{"formula": "IrGe4", "sg": "P3121", "case": "point defect Na_Ge (site 2 of 3), sublattice concentration 1/24", "xc": "HISS", "DOS within ~0.4 eV of E_F [states/eV per atom]": 0.186}
{"formula": "NbZr2", "sg": "P4/nmm", "case": "neutral point defect Zr_Nb, 24-atom cell, Nb-rich growth conditions", "xc": "PET-OMAD-S (machine-learned potential)", "E_f [eV]": 0.17}
{"formula": "RhWMoTi3", "sg": "I4/mmm", "xc": "SG4", "formation energy from the elements [eV per atom]": -0.31}
{"formula": "Sn3Ti5O", "sg": "P63/mcm", "case": "neutral point defect O_i, 36-atom supercell", "xc": "r²SCAN+D3(BJ)-ATM", "DOS within ~0.4 eV of E_F [states/eV per atom]": 0.614}
{"formula": "Ga2ScLa", "sg": "P4/mmm", "xc": "HISS", "DOS within ~0.4 eV of E_F [states/eV per atom]": 0.441, "VRH shear modulus G [GPa]": 39.60, "Young's modulus (Voigt–Reuss–Hill average) [GPa]": 99.86, "elastic constant C11 [GPa]": 90.54, "elastic constant C12 [GPa]": 63.42, "elastic constant C13 [GPa]": 48.73}
{"formula": "(001) CsI4 surface", "sg": "P21/c", "case": "20.4 Å thin film", "xc": "r2SCAN meta-GGA", "surface energy σ [J m⁻²]": 0.08}
{"formula": "Hg2MgS3", "sg": "Imm2", "case": "point defect In_Hg, sublattice concentration 1/10", "xc": "r2SCAN meta-GGA", "substitution energy E_sub [eV]": -0.55}
{"formula": "Cu2NaK3As2", "sg": "Pm", "case": "neutral point defect As_i, 32-atom supercell", "xc": "r2SCAN meta-GGA", "M_tot per cell [μB]": 1, "maximum spin magnetic moment on a single atom [μB]": 0.167}
{"formula": "(010) GaZnAgSe3 surface", "sg": "Cm", "case": "8.0 Å thin film", "xc": "HSE06 hybrid DFT", "valence band maximum below the vacuum level [eV]": 6.24}
{"formula": "Cu3PS4", "sg": "Pmn21", "case": "Pd substituting for Cu (site 1 of 2), 1 in 12", "xc": "DSH", "calculated energy separation between the highest filled and lowest empty states [eV]": 1.514, "M_tot per cell [μB]": 1, "maximum spin magnetic moment on a single atom [μB]": 0.634}
{"formula": "(110) IrMnHf2 surface", "sg": "P4/mmm", "case": "4.5 Å thin film", "xc": "GGA-PBEsol", "work function [eV]": 3.98}
{"formula": "PdCoSi", "sg": "P4/nmm", "case": "point defect Ga_Si, sublattice concentration 1/8", "xc": "HSE06 hybrid DFT", "remark": "doubtful: it includes the strain energy of another functional's geometry", "substitution energy E_sub [eV]": -2.33}
{"formula": "Mo3Nb2S7Se3", "case": "neutral point defect V_S (site 6 of 7) in a sheet, relative to the pure elements, supercell of 30 atoms", "xc": "r2SCAN meta-GGA", "E_f [eV]": 3.05}
{"formula": "Rh3Co4", "sg": "R3m", "case": "(11-20) surface, 3.9 Å film", "xc": "GGA-PBEsol", "average nearest-neighbour interatomic distance [Å]": 2.365, "slab thickness d between the centres of the outermost atoms [Å]": 2.488, "shortest interatomic distance [Å]": 2.202}
{"formula": "Al2PtNi5", "sg": "I4/mmm", "xc": "EAM (force field)", "V/N [Å³/atom]": 12.4}
{"formula": "RuTi2Si2", "case": "thin film exposing the (100) face, thickness: approx. 9 Å, indexing: ordered cell, substitution: Ta for outermost Ti", "xc": "GGA-PBEsol", "average nearest-neighbour interatomic distance [Å]": 2.462, "out-of-plane distance between the outermost atoms [Å]": 8.177, "nearest-neighbor distance between a substituted site and the rest of the film [Å]": 2.593}
{"formula": "Ca2Ni12P7", "sg": "P-6", "case": "Sr substituting for Ca (15-fold site), 1 in 4", "xc": "r2SCAN meta-GGA", "DOS within ~0.4 eV of E_F [states/eV per atom]": 0.538}
{"formula": "Sc2MgBr6", "sg": "C2/m", "case": "freestanding sheet, 1 ML", "xc": "r²SCAN+D3(BJ)", "cleavage energy E_cl [J m⁻²]": 0.23}
{"formula": "(110) Fe4Mn3 surface", "sg": "C2/m", "case": "7.6 Å thin film", "xc": "GGA-PBEsol", "DOS within ~0.2 eV of E_F [states/eV per atom]": 1.463, "near-E_F spin polarization [%]": 27.36, "maximum spin magnetic moment on a single atom [μB]": 2.410}
{"formula": "GaAlNiY", "sg": "Cmc21", "xc": "HISS", "calculated energy gap [eV]": 0.00}
{"formula": "Cu3YSr2O6", "case": "thin film exposing the (101) face, ≈11-Å-thick layer, indices in the ordered crystal's lattice basis", "xc": "GGA-PBEsol", "work function [eV]": 3.58}
{"formula": "SnCoAc2O6", "sg": "C2/m", "case": "neutral point defect Co_Ac, 30-atom supercell", "xc": "SOGGA", "remark": "not the ground state", "M_tot per cell [μB]": 13, "maximum spin magnetic moment on a single atom [μB]": 2.686}
{"formula": "Bi2Ag3Rb2Cs", "sg": "R-3m", "xc": "GGA-PBEsol", "hole effective mass m_h* harmonically averaged over directions [m0]": 0.518, "VRH shear modulus G [GPa]": 9.29, "Young's modulus (Voigt–Reuss–Hill average) [GPa]": 23.82, "elastic constant C11 [GPa]": 30.11, "elastic constant C12 [GPa]": 11.79, "elastic constant C13 [GPa]": 12.07}
{"formula": "ZrCaP2", "case": "thin film exposing the (11-20) face, thickness: approx. 9 Å, indexing: ordered cell, substitution: Ba for outermost Ca", "xc": "HSE12s+SOC", "EA [eV]": 3.08}
{"formula": "Ga2Al2STe5", "sg": "P1", "xc": "r²SCAN0", "remark": "doubtful", "calculated energy gap [eV]": 1.64}
{"formula": "BiLa2O2", "sg": "I4/mmm", "case": "point defect Re_Bi, sublattice concentration 1/5", "xc": "GGA-PBEsol", "substitution energy E_sub [eV]": 6.34}
{"formula": "Nb2C", "sg": "P-3m1", "case": "Mg substituting for Nb, 1 in 18", "xc": "HSE06 hybrid DFT", "DOS within ~0.4 eV of E_F [states/eV per atom]": 0.295}
{"formula": "Cd2GeAs4", "sg": "Pnma", "case": "point defect Ta_Cd, sublattice concentration 1/8", "xc": "HSE06 hybrid DFT", "calculated energy separation between the highest filled and lowest empty states [eV]": 0.000}
{"formula": "KBiSTe", "sg": "R3m", "xc": "r2SCAN meta-GGA", "V/N [Å³/atom]": 32.0}
{"formula": "Hg4CdSSe4", "sg": "Imm2", "case": "neutral point defect V_Se (site 2 of 4), 30-atom supercell", "xc": "SCAN0", "calculated widest DOS gap near the Fermi level E_F [eV]": 1.693, "calculated energy separation between the highest filled and lowest empty states [eV]": 1.693}
{"formula": "Y6C2N", "sg": "C2/m", "case": "(010) surface, 3.5 Å film", "xc": "HSE06 hybrid DFT", "remark": "doubtful: it includes the strain energy of another functional's geometry", "surface energy σ [J m⁻²]": 1.12}
{"formula": "MoHfO4", "sg": "I41/amd", "xc": "r²SCAN0", "calculated widest DOS gap near the Fermi level E_F [eV]": 4.545, "calculated energy separation between the highest filled and lowest empty states [eV]": 4.545, "maximum spin magnetic moment on a single atom [μB]": 1.482}